formula  case  theory  remark  result
bare β-Si3N4(10-10)  surface N atom (bonded to 3 Si; 2.0 Å below the adsorbate-free surface's top heavy atom; N-Si 1.73 to 1.78 Å; one of 2 alike) beside reacted WF6 (split into F4W (on N) and 2 × F (on Si)), coverage 0.76 per nm²  r²SCAN ΔSCF on r²SCAN+rVV10 geometries  its lab check passed, but had no case like this; other products may be lower  core-level N 1s binding energy (from the vacuum level of the adsorbate-free surface, calibrated to one measured line) 403.48 eV; core-level N 1s binding-energy shift (relative to the substrate's own line) -0.03 eV; initial-state part of the N 1s shift (relative to the substrate's own line) 0.08 eV; final-state (screening) part of the N 1s shift (relative to the substrate's own line) -0.11 eV
bare Ir(111) surface  N atom (in C2H6N; bonded to 2 C, and to Ir of the surface) of the adsorbed product of the step Ta(NMe2)5 → Ta(NMe2)4* + NMe2*, coverage 0.98 per nm²  PBEsol ΔSCF on r²SCAN+rVV10 geometries  its lab check passed, but had no case like this; the product may have lower forms  core-level N 1s binding energy (from the Fermi level, calibrated to one measured line) 397.76 eV
(-111) face of monoclinic-phase HfO2 hydroxylated to 2.3 terminal and 2.3 bridging OH nm⁻² with 2.3 coadsorbed H2O nm⁻²  N atom (in C9H17N2Zr; bonded to 2 C and Zr; N-C 1.44 Å, N-Zr 2.08 Å) of the adsorbed product of the step O-H* + ZrCp(NMe2)3 → O-Zr(C5H5)(NMe2)2* + HNMe2, coverage 0.76 per nm²  HSE06 ΔSCF on r²SCAN+rVV10 geometries  its lab check passed, but had no case like this; the product may have lower forms  core-level N 1s binding energy (from the vacuum level of the adsorbate-free surface, calibrated to one measured line) 402.29 eV
hydroxylated monoclinic ZrO2(-111) surface (4.5 bridging OH/nm²)  N atom (bonded to 2 C, and to Zr of the surface) of intact adsorbed imidazole, coverage 0.75 per nm²  HSE06 ΔSCF on r²SCAN+rVV10 geometries  its lab check passed, but had no case like this  core-level N 1s binding energy (from the vacuum level of the adsorbate-free surface, calibrated to one measured line) 404.43 eV